optB88-vdW//rev-vdW-DF2 predicts that atomic C adsorbed on Ni/Si-terminated NiSi(010) (axes b < a < c) (remark: the same calculation in rev-vdW-DF2 missed its lab check) has a formation energy (against CH4(g) and H2(g)) of 1.79 eV.